DFT results

Crystal  Symmetry  Method  Result
Al₂BiLaO₆  #44  r²SCAN  hole effective mass along b 1.4 m_0; m*h,∥c 1.9 m_0; hole effective mass along [100] 1.9 m_0
Mn₃Mg₂La₅O₁₅  #2  r2SCAN+U  hole effective mass along [100] 0.27 m_0; hole effective mass at 2° from [1−1−1] 49 m_0
IrIn₆O₁₂  #148  r²SCAN  in-plane (ab) hole effective mass 4.6 m_0; m*h,∥c 8.5 m_0
Cs₆BrF₅  #12  r2SCAN+rVV10  m*h (∥ [10−1]) 0.71 m_0
Nb₄Li₂O₁₁  #15  r²SCAN  hole effective mass along b 1.7 m_0; hole effective mass at 6° from the a axis 2.5 m_0; effective hole mass along a direction tilted 6° from the normal to the a–b plane 11 m_0
Sr4P2O  Cmce  r2SCAN+rVV10  hole effective mass along b 1.4 m_0; hole effective mass along [100] 1.5 m_0; m*h,∥c 1.5 m_0
LiSrTa₂O₇H  #40  r²SCAN  hole effective mass along [100] 1.3 m_0; hole effective mass along b 1.6 m_0; m*h,∥c 21 m_0
NbB₅O₁₀  #14  r²SCAN  hole mass 4° off the c-axis 18 m_0; hole effective mass along b 18 m_0
Mg2InVN4  Pmn21  r²SCAN  hole effective mass along [100] 1.1 m_0; m*h,∥c 3.1 m_0; hole effective mass along b 3.4 m_0
C8H10K2O10  P21/c  r2SCAN+rVV10  effective hole mass along a direction tilted 16° from the normal to the a–b plane 8.3 m_0; hole effective mass along b 30 m_0
Ra₂AlCmO₅  #11  r²SCAN  hole effective mass along b 3.7 m_0; hole effective mass at 10° from [10−1] 26 m_0
Mn₂KFr₂F₇  #139  r2SCAN+U  in-plane (ab) hole effective mass 27 m_0
CsMnIn2Cl5  I4/mcm  r2SCAN+U+rVV10  in-plane (ab) hole effective mass 0.61 m_0; m*h,∥c 34 m_0
UCoKN₃  #11  r²SCAN  hole effective mass along b 1.8 m_0; hole effective mass at 6° from [101] 3.4 m_0; hole effective mass at 9° from [10−1] 15 m_0
HgCuAgI₄  #16  r2SCAN+rVV10  hole effective mass along [100] 1.3 m_0; hole effective mass along b 1.4 m_0; m*h,∥c 1.5 m_0
Nd4Ge3S12  R3c  r²SCAN  in-plane (ab) hole effective mass 1.7 m_0; m*h,∥c 2.5 m_0
VTaSr₄O₈  #65  r2SCAN+U  hole effective mass along b 12 m_0; m*h,∥c 24 m_0; hole effective mass along [100] 37 m_0
Pu₃SrCs₂O₁₂  #166  r²SCAN  in-plane (ab) hole effective mass 7.7 m_0
LiInC₂N₄  #60  r²SCAN  hole effective mass along [100] 1.2 m_0; m*h,∥c 1.7 m_0; hole effective mass along b 1.9 m_0
Ga₂CsH₃P₂O₁₀  #14  r²SCAN  hole mass 19° off the c-axis 3.0 m_0; hole effective mass at 19° from the normal to the bc plane 6.7 m_0; hole effective mass along b 12 m_0
MgRb₂I₂Cl₂  #139  r2SCAN+rVV10  in-plane (ab) hole effective mass 2.0 m_0; m*h,∥c 2.9 m_0
Ni₄RaO₈  #166  r2SCAN+U  in-plane (ab) hole effective mass 3.0 m_0; m*h,∥c 26 m_0
Zr₆CBr₁₂  #148  r2SCAN+rVV10  in-plane (ab) hole effective mass 39 m_0; m*h,∥c 0.82 m_0
GeBrF  #11  r2SCAN+rVV10  m*h,∥c 0.38 m_0; hole effective mass along b 2.2 m_0; mh* (⊥ bc plane) 4.8 m_0